orthorhombic intermetallic Ca2Zn3 [Immm], Zn-site Al (Al_Zn) (site 1 of 2), dopant: Al, 8.33% by r2SCAN → lattice constant a 4.449 Å, lattice constant b 5.341 Å, lattice constant c 9.477 Å, mean distance from the doped site to its 4 nearest neighbours 2.626 Å, change in volume per atom 0.497 %
Ga3Al3As5Sb [Pm], neutral Al vacancy (site 2 of 3), 24-atom cell by mTASK → theoretical widest gap near the Fermi level 0.456 eV, theoretical gap between filled and empty levels 0.000 eV
monoclinic ordered HfSe1.5Te0.5 [P2/m], neutral Te-on-Se antisite (Te_Se) (site 3 of 3), 24 atoms per supercell, pure elements as reference by HSE06+D3(BJ) (remark: doubtful: it includes the strain energy of another functional's geometry) → formation energy 0.76 eV
tetragonal lanthanum ruthenium gallium boride LaRu2Ga2B [P4/mmm], Ga-site Cd (Cd_Ga), 1 of 8 replaced by HSE06 → substitution energy 1.43 eV
perovskite potassium vanadium trifluoride [Pm-3m], neutral F vacancy defect (Va_F), 40 atoms per supercell, pure elements as reference by TM (remark: not the ground state; doubtful: it includes the strain energy of another functional's geometry) → formation energy 6.12 eV
Al6C3N2 [R-3m], W substituting for Al (next to 1 N), 1 in 24 by r²SCAN+rVV10 (remark: doubtful) → net spin moment of the cell 0.232 μB, largest spin moment on one atom 0.051 μB
LaYP2 [P4/mmm], neutral P vacancy (next to 4 La and 2 Y), 32-atom cell, from the pure elements by HSE06 (remark: doubtful: it includes the strain energy of another functional's geometry) → formation energy 3.19 eV
tetragonal intermetallic Y3Ru2In [P4/mmm], (101) surface plane, 9.8 Å thick film by PBEsol → work function 3.65 eV
Cs2Se [Fdd2], (010) surface, 19.2 Å film by HSE06 → electron affinity 0.69 eV
monoclinic lithium silver ruthenium oxide LiAg3Ru2O6 [C2/m], (010) surface plane, 4.4 Å thick film by r2SCAN → ionization energy 5.65 eV
tetragonal RhSrPF [P4/nmm], P-site S (S_P), 1 of 8 replaced by PBEsol → density of states within about 0.4 eV of the Fermi level 0.420 states/eV per atom
tetragonal intermetallic ScPd7Ga2 [I4/mmm], (100) surface plane, 8.0 Å thick film by r²SCAN+SOC → theoretical band gap 0.00 eV